Computed values

AlAsGaIn2Sb3 [No. 8] by PET-OMat-S (machine-learned potential) → bulk elastic modulus 44 GPa